DFT results

## Ir (Fm-3m), cleavage through a sheet of Fe on Ir sites in the (111) plane, 3.91 Fe per nm² or 1 per 4 primitive cells of the plane, neutral cell, cut between atomic planes 2.22 Å apart
r²SCAN+rVV10 on r²SCAN geometries results
remark: the same calculation in r2SCAN missed its lab check
segregation energy per Fe atom from the bulk to the relaxed fracture surface (negative for an embrittler): 0.06 eV
relative change in relaxed work of separation with respect to the pure crystal: 0.7 %